Calculated properties

tetragonal SnSrO₃ by r2SCAN+SOC => hole-band spin splitting 0.00 meV, linear-in-k valence-band spin-splitting parameter 0.00 eV Å, conduction-band spin splitting 0.00 meV, spin-splitting coefficient α_CB 0.00 eV Å
MgSb2Se4 (C2/m) by r2SCAN+SOC => hole-band spin splitting 0.00 meV, linear-in-k valence-band spin-splitting parameter 0.00 eV Å, conduction-band spin splitting 0.00 meV, spin-splitting coefficient α_CB 0.00 eV Å
BP₃N₆ (P2₁/c) by r2SCAN+SOC => hole-band spin splitting 0.00 meV, linear-in-k valence-band spin-splitting parameter 0.00 eV Å, conduction-band spin splitting 0.00 meV, spin-splitting coefficient α_CB 0.00 eV Å
C26H34Br4Ru2 (P-1) by r2SCAN+SOC => hole-band spin splitting 0.00 meV, linear-in-k valence-band spin-splitting parameter 0.00 eV Å, conduction-band spin splitting 0.00 meV, spin-splitting coefficient α_CB 0.00 eV Å